[RS-DDH] YScAl2N4 in C2/m, +4.5% biaxial strain in the (001) plane, other dimensions held: theoretical lowest direct band-gap energy E_dir = 2.570 eV